Simulation summary

Within WC, tetragonal Ga3AsBi2 in P4/mmm, no. 123 is found to have a DOS within ~0.2 eV of EF of 0.466 states/eV per atom.
Within HSE, tetragonal BaIrSn in P4/nmm, no. 129 is found to have an enthalpy of formation of -0.54 eV atom⁻¹.
Within MACE-MPA-0 (machine-learned potential), LaIn2BiSe4 in P2/m (+1.2% biaxial strain in the (010) plane) is found to have a V/N of 32.0 A^3/atom.
tetragonal ordered LaP0.2Sb0.8 in I4/mmm, no. 139 was studied in HSE (remark: doubtful: it includes the strain energy of another functional's geometry), where its enthalpy of formation equals -1.54 eV atom⁻¹.
Within SCAN0, trigonal CsInMo2O8 in P-3m1, no. 164 is found to have a theoretical band-gap energy of 6.93 eV.
tetragonal lead zinc tungstate in I4/m, no. 87 was studied in HSE, where its theoretical lowest direct band-gap energy E_dir equals 3.645 eV.
C16H8F4I2N2O2 in P-1 was studied in HSE06+D3, where its theoretical lowest direct band-gap energy E_dir equals 2.792 eV and its direction-averaged hole mass mh (harmonic mean) equals 1.607 m₀.
cubic NbFe2Si in Fm-3m, no. 225 was studied in GGA-PBEsol, where its B0 equals 256 GPa.
tetragonal Au7Al in I4/mmm, no. 139 was studied in PET-OMAD-S (machine-learned potential) (remark: without LO-TO splitting), where its highest optical phonon frequency at Γ equals 193 1/cm.
trigonal HfVMo2N4 in P3m1, no. 156 (-0.5% (0001) biaxial strain) was studied in GGA-PBEsol (remark: doubtful: the average over energy may be far from the value at the Fermi level itself, and can even change the other way), where its DOS within ~0.2 eV of EF equals 0.440 states/eV per atom.
Within PBEsol+DMFT, triclinic MnSeSN3Cl2 in P-1, no. 2 is found to have a largest persistent d-electron local moment in the paramagnet of 2.329 μB and a highest instantaneous on-site magnetic moment of the d electrons of 2.708 μB.
Within r²SCAN, monoclinic ordered In0.75Al0.25P0.5Sb0.5 in Cm, no. 8 is found to have a theoretical lowest direct band-gap energy E_dir of 0.522 eV.
Within PET-OMat-S (machine-learned potential), trigonal Ga4NAsSb2 in P3m1, no. 156 (remark: without LO-TO splitting) is found to have a highest optical phonon frequency at Γ of 535 1/cm.
tetragonal platinum(II) sulfide (+0.75% (001) biaxial strain) was studied in WC (remark: without LO-TO splitting), where its highest optical phonon frequency at Γ equals 471 1/cm.
orthorhombic K7AgO4 in Imm2, no. 44 was studied in MACE-MPA-0 (machine-learned potential), where its lowest zone-center optical phonon frequency (negative if imaginary) equals -63.36 1/cm.
Within GLLB-SC, Cs2LiNF6 in Fm-3m (at 3 GPa) is found to have an electron effective mass of 2.62 m₀.
Within r²SCAN, In2SbAs in P-4m2 (+1% uniaxial strain along [110]) is found to have a mean transverse normal strain of -0.362 %.
Within HSE, rhombohedral Sc2MnGeO6 in R3, no. 146 is found to have a net magnetic moment μ of 0.50 Bohr magnetons per atom.
Within GGA-PBEsol, tetragonal Ti4VSn3 in I4/mmm, no. 139 is found to have an elastic constant C13 of 90.01 GPa, an elastic constant C33 of 165.7 GPa, an elastic constant C44 of 69.88 GPa, a largest on-site spin moment of 0.402 μB and a Poisson's ratio (Hill) of 0.347.
monoclinic ordered NaBa0.5Sr0.5BO3 in Cm, no. 8 (-2% (100) biaxial strain) was studied in GGA-PBEsol, where its V/N equals 12.4 A^3/atom.
orthorhombic Zr3Mn2Cu in Cmmm, no. 65 was studied in PET-OMat-S (machine-learned potential), where its lowest zone-center optical phonon frequency (negative if imaginary) equals 75.75 1/cm.
monoclinic ordered Ta1.5Nb0.5O5 in Cm, no. 8 was studied in GW (G₀W₀@r²SCAN), where its theoretical band-gap energy equals 3.26 eV.
Within HSE, tetragonal Sr2CaBN3 in P4/mmm, no. 123 is found to have a theoretical band-gap energy of 1.70 eV.
Within r²SCAN, trigonal In3BN2P2 in P3m1, no. 156 (-3.6% (0001) biaxial strain) is found to have a V/N of 16.2 A^3/atom.